monoclinic GaAlS2Se (Cm) by DFT-LDA => formation energy -0.90 eV per atom
monoclinic ordered PbZnS1.5Te0.5 (Pm) by DFT (PBEsol) => formation energy -0.51 eV per atom
tetragonal NaIn3P2S2 (P-4m2) by hybrid DFT (HSE06) => formation energy -0.65 eV per atom
tetragonal ZrNbSn intermetallic (I4/mmm) by r2SCAN+D3(BJ)-ATM => formation energy -0.49 eV per atom
tetragonal CdGaSn2 intermetallic (P4/mmm) by DFT (r2SCAN) => formation energy 0.19 eV per atom
monoclinic ordered CuIn0.5Ga0.5Se0.5S1.5 (Cm) by hybrid DFT (HSE06) => formation energy -0.66 eV per atom
orthorhombic ZnPbGeO4 (Pmc2_1) by r2SCAN+rVV10 => formation energy -1.13 eV per atom
TbCuP2 (I-4m2) by DFT (r2SCAN) => formation energy -0.94 eV per atom
tetragonal ordered Mg0.4Cd0.2Zn0.4Se (I-4m2) by DFT (PBEsol) => formation energy -0.85 eV per atom
tetragonal CoGe2 (cobalt digermanide) (I4/mcm) by RPA@r2SCAN => formation energy -0.03 eV per atom
Sn4S7Te (R3m) by DFT (r2SCAN) => formation energy -0.45 eV per atom
trigonal K3BrI2 (P-3m1) by DFT (r2SCAN) => formation energy -1.90 eV per atom
tetragonal NbNi6Sn intermetallic (P4/mmm) by DFT (PBEsol) => formation energy -0.27 eV per atom
trigonal W3NbC2Si2 (P3m1) by DFT (PBEsol) => formation energy -0.17 eV per atom
orthorhombic cesium sodium hafnium telluride (Cs2Na2HfTe4) (C222) by DFT (r2SCAN) => formation energy -1.20 eV per atom
monoclinic Sc4AsP2Bi (P2/m) by DFT (PBEsol) => formation energy -1.27 eV per atom
tetragonal ordered Ca3Mg0.5Cd1.5Ga (I4mm) by hybrid DFT (HSE06) => formation energy -0.32 eV per atom
tetragonal strontium selenide (Sr2Se3) (I4_1md) by DFT-LDA => formation energy -1.59 eV per atom
MgHgS2 (P-4m2) by DFT (r2SCAN) => formation energy -0.92 eV per atom
MgCd4Se2Te3 (R3m) by vdW-DF2 => formation energy -0.63 eV per atom
rhombohedral titanium oxide (Ti3O) (R-3c) by DFT-LDA => formation energy -1.65 eV per atom
monoclinic cadmium mercury oxide (Cd5HgO6) (C2/m) by r2SCAN+D3(BJ)-ATM => formation energy -1.11 eV per atom
WRu2Ge (P4/mmm) by r2SCAN+D3(BJ)-ATM+SOC => formation energy -0.09 eV per atom
hexagonal Zr6Ga2Al intermetallic (P-62m) by PET-OMAD-S (machine-learned potential) => formation energy -0.39 eV per atom